First-principles data

Bi5K4MnRb2 in Pmmn
functional: PBE
a-axis lattice constant: 5.649 Å
lattice parameter b: 15.88 Å
unit-cell parameter c: 11.86 Å